Calculated properties

When Zr on B's site in cubic BAs (F-43m) (charge +1, Zr relaxed off the site) is calculated with hybrid DFT (HSE06) (remark: from a small supercell, whose images affect the defect strongly), the Zr self-force constant along the softest principal axis is 8.0 eV/Å², the middle eigenvalue of the on-site force-constant matrix of Zr is 26.4 eV/Å² and the Zr self-force constant along the stiffest principal axis is 26.4 eV/Å².